We ran r²SCAN with independent particles and HSE06's gap, at long wavelengths on Na2ZrWN4 (sodium zirconium tungsten nitride) [I-4, tetragonal] (gap: HSE06, wavelength: 589, thickness: 500) and found that its zero-frequency IPA refractive index n(0) is 2.29 and its independent-particle birefringence Δn in the long-wavelength limit is 0.098.
We ran r²SCAN+rVV10 with independent particles and HSE06's gap, at long wavelengths on CsLuHf2O6 (cesium lutetium hafnium oxide) [Immm, orthorhombic] (gap: HSE06, wavelength: 589, thickness: 500) and found that its zero-frequency IPA refractive index n(0) is 1.81 and its independent-particle birefringence Δn in the long-wavelength limit is 0.087.
We ran r²SCAN+rVV10 with independent particles and G0W0's gap, at long wavelengths on TaI2Cl2 [Immm, orthorhombic] (gap: G0W0, wavelength: 450, thickness: 500) and found that its zero-frequency IPA refractive index n(0) is 2.35 and its independent-particle birefringence Δn in the long-wavelength limit is 0.220.
We ran r²SCAN with independent particles and HSE06's gap, at long wavelengths on LiB3O5 [Pna21] (gap: HSE06, wavelength: 589, thickness: 500) and found that its zero-frequency IPA refractive index n(0) is 1.65 and its independent-particle birefringence Δn in the long-wavelength limit is 0.005. Measurements on LiB3O5 (orthorhombic, Pna21) find a refractive index of 1.591 (single crystal, at 1064 nm, middle principal value) and a size of the birefringence of 0.046 (single crystal, at 532 nm).